[r2SCAN with semicore states] In-Ga-Zn oxide (amorphous, 1:2:1 metal atomic ratio), O atom (bonded to 1 In, 2 Ga and 1 Zn at 1.83 to 2.30 Å), defect-free, quenched sample 1 (remark: such values missed their lab check; a learned potential made the glass): nuclear quadrupole coupling constant C_Q of ¹⁷O = 2.28 MHz
[r2SCAN meta-GGA] In-Ga-Zn oxide (amorphous, 1:3:2 metal atomic ratio), O atom (bonded to 1 In, 1 Ga and 1 Zn; 3.26 Å from the defect) at interstitial H (charge +1; as a hydroxyl; nearest metals Ga at 2.4 Å, Zn at 2.5 Å, Ga at 2.9 Å, In at 3.0 Å and In at 3.0 Å) (remark: such values missed their lab check; a learned potential made the glass): nuclear quadrupole coupling constant C_Q of ¹⁷O = 4.48 MHz, asymmetry parameter η of the electric field gradient tensor = 0.15
[LAK on r2SCAN geometries] non-crystalline In-Ga oxide of metal composition In:Ga = 3:1, O atom (bonded to 2 In and 2 Ga; 3.92 Å from the defect) at interstitial H (charge +1; as a hydroxyl; nearest metals In at 2.4 Å, Ga at 2.6 Å, In at 2.7 Å, In at 2.9 Å and Ga at 3.2 Å) (remark: such values missed their lab check; a learned potential made the glass): nuclear quadrupole coupling constant C_Q of ¹⁷O = 2.92 MHz
[HSE06 on r2SCAN geometries] In-Ga-Zn oxide (amorphous, 5:1:6 metal atomic ratio), O atom (neighbours Ga at 1.89 Å (which has 5 O), Zn at 1.94 Å (4 O), Zn at 2.07 Å (5 O), In at 2.21 Å (5 O); 3.53 Å from the defect) at interstitial H (charge -1; as H on metal; nearest metals In at 1.9 Å, In at 1.9 Å, In at 2.8 Å, Zn at 3.0 Å and Zn at 3.2 Å) (remark: such values missed their lab check; a learned potential made the glass; usually not the lowest form at this charge): nuclear quadrupole coupling constant C_Q of ¹⁷O = 1.37 MHz, asymmetry parameter η of the electric field gradient tensor = 0.74
[r2SCAN meta-GGA] InGaZnO4 in a low-density amorphous state at 5.24 g/cm³, O atom (bonded to 2 Ga and 1 Zn; 3.64 Å from the defect) at interstitial H (charge +1; as a hydroxyl; nearest metals Ga at 2.5 Å, Zn at 2.5 Å, Zn at 2.9 Å, In at 3.1 Å and In at 3.4 Å) (remark: such values missed their lab check; a learned potential made the glass): nuclear quadrupole coupling constant C_Q of ¹⁷O = 3.51 MHz, asymmetry parameter η of the electric field gradient tensor = 0.75
[r2SCAN meta-GGA] In-Ga-Zn oxide (amorphous, 5:1:3 metal atomic ratio), O atom (bonded to 4 In; 3.62 Å from the defect) at an O vacancy holding one H (charge -1; as H on metal; the missing O was bonded to 3 In and 1 Zn; nearest metals In at 1.7 Å, Zn at 2.1 Å, In at 2.5 Å, In at 2.6 Å and In at 3.4 Å) (remark: such values missed their lab check; a learned potential made the glass; it may ionize in a larger cell; metals trap two of the electrons, and in HSE06 such forms are almost never as stable as charge +1): nuclear quadrupole coupling constant C_Q of ¹⁷O = 1.17 MHz, asymmetry parameter η of the electric field gradient tensor = 0.44
[LAK on r2SCAN geometries] non-crystalline Ga-Zn oxide of metal composition Ga:Zn = 1:5, O atom (bonded to 2 Ga and 1 Zn; 2.47 Å from the defect) at interstitial H (charge -1; as a hydroxyl; nearest metals Zn at 2.2 Å, Ga at 2.3 Å, Zn at 2.5 Å, Zn at 2.6 Å and Zn at 2.7 Å) (remark: such values missed their lab check; a learned potential made the glass; metals trap two of the electrons, and in HSE06 such forms are almost never as stable as charge +1; includes a lasting rearrangement of the glass): nuclear quadrupole coupling constant C_Q of ¹⁷O = 4.66 MHz
[r2SCAN with semicore states] In-Ga-Zn oxide (amorphous, 10:1:1 metal atomic ratio), O atom (bonded to 3 In at 2.03 to 2.18 Å), defect-free, quenched sample 3 (remark: such values missed their lab check; a learned potential made the glass): nuclear quadrupole coupling constant C_Q of ¹⁷O = 4.10 MHz